r2SCAN meta-GGA gives NbRbB₂O₆ in Pmn2₁ an elastic shear modulus of 27 GPa and a Young modulus of 68 GPa.
GGA-PBE predicts that α-Ti₃SiC₂ has an elastic shear modulus of 140 GPa and a Young modulus of 334 GPa. In the lab, it shows a shear modulus of 143 GPa (polycrystal, ultrasound) and a Young's modulus of 340 GPa (298 K).
GGA-PBE predicts that VS in P6̄m2 has an elastic shear modulus of 119.1 GPa and a Young modulus of 289 GPa.
r2SCAN meta-GGA gives SrPdTl2 in Cmcm an elastic shear modulus of 13 GPa and a Young modulus of 36 GPa.
r2SCAN meta-GGA predicts that Ru₇Sc₄SiAs₅ in P4/nmm has an elastic shear modulus of 108 GPa and a Young modulus of 272 GPa.
r2SCAN meta-GGA predicts that RhRuLiSb in P4/nmm has an elastic shear modulus of 89 GPa and a Young modulus of 229 GPa.
r2SCAN meta-GGA gives shandite Pb₂Ni₃S₂ an elastic shear modulus of 27 GPa and a Young modulus of 73 GPa.
r2SCAN meta-GGA gives ZnIr₄CrV₂ in P4/mmm an elastic shear modulus of 121 GPa and a Young modulus of 316 GPa.